* SiCl(CH3)3 adsorbed on Mo(110): detailed balance with unit sticking on optB88-vdW//rev-vdW-DF2 (remark: the same calculation in rev-vdW-DF2 missed its lab check on binding energies) log10 of the thermal desorption rate constant k_des in s⁻¹ at 200 °C 8.3, log10 of the thermal desorption rate constant k_des in s⁻¹ at 300 °C 9.5, log10 of the thermal desorption rate constant k_des in s⁻¹ at 400 °C 10.4